| compound | case | method | remark | activation energy from the adsorbed reactant [eV] |
|---|---|---|---|---|
| reaction Ir(hfac)(CO)2* → Ir(CO)2* + hfac* on Ir(111) precovered with 11.2 Al per nm² | 1.61 nm² cell, hfac: hexafluoroacetylacetonate | optB88-vdW//rev-vdW-DF2 | the same calculation in rev-vdW-DF2 missed its lab check on clean surfaces' barriers; the surface itself rearranges; it may split as it lands; the search may have missed a lower arrangement of the layer; the saddle is mainly another motion than the bond's breaking; further bonds break past the saddle | 0.16 |